Calculations on Cu1 Mo3 Ti4 [Pmmm] with GGA-PBEsol yield a density of states within about 0.2 eV of the Fermi level of 1.074 states/eV per atom, a shear modulus (Hill average) of 49.30 GPa, a Young's modulus (Hill average) of 135.1 GPa, a Poisson's ratio (Hill average) of 0.370, a longitudinal speed of sound in a polycrystal of 5.636 km/s and a transverse speed of sound in a polycrystal of 2.559 km/s.